Simulation summary

LaIr2SiAs in I4mm | PET-OMAD-S (machine-learned potential) | formation energy -0.9 eV per atom
MgYCu2 in Fm-3m, #225 | r²SCAN (remark: doubtful: two programs disagree under PBEsol) | EPC constant λ 0.721
Ag4BC in P4/mmm, #123 | mBEEF | cell volume per atom 15 Å³ per atom
Na2Pb2S3 in C2/m, #12, -0.75% [001] uniaxial strain | HSE06 | theoretical min. direct gap 2.079 eV